- GeMgN2 in R3m, -1.5% equibiaxial strain in (0001): PBEsol on HSE06 bands+SOC electron mobility at 300 K (mean over directions) 838.8 cm²/(V s), electron mobility at 300 K (in the strained plane, on average) 919.1 cm²/(V s), electron mobility at 300 K (normal to the strained plane) 678.2 cm²/(V s)
- zincblende AlAs in F-43m, under uniaxial strain of +1.5% in the [001] direction: PBEsol on HSE06 bands+SOC electron mobility at 300 K (mean over directions) 485.3 cm²/(V s), electron mobility at 300 K (along the stress) 619.4 cm²/(V s), electron mobility at 300 K (across the stress, on average) 418.2 cm²/(V s), hole mobility at 300 K (mean over directions) 235.9 cm²/(V s), hole mobility at 300 K (along the stress) 188.5 cm²/(V s), hole mobility at 300 K (across the stress, on average) 259.6 cm²/(V s); vs measured: unstrained AlAs (F-43m): hole mobility = 100 cm²/(V s) (approximate); unstrained AlAs (zincblende, F-43m): electron mobility = 294 cm²/(V s)